Calculated properties

Compound, Method, Remark, Work of separation W_sep [J m-2]
TiAl (001) (P4/mmm)/MgGeAs2 (110) (I-42d) interface, r2SCAN+rVV10, this method failed a lab check: work of separation, 3.17